Computed values

Within ωB97M-V//ωB97X-D3(BJ), gaseous PdCp(NH2) (name: amido(cyclopentadienyl)palladium) is found to have a carbon 2p content of the orbital containing the added electron in the rearranged negative ion of 54 %, a palladium 4d content of the orbital containing the added electron in the rearranged negative ion of 33 %, a nitrogen 2p content of the orbital containing the added electron in the rearranged negative ion of 11 % and a root-mean-square (RMS) radius of the attached electron's orbital in the structurally rearranged anion of 2.1 Å.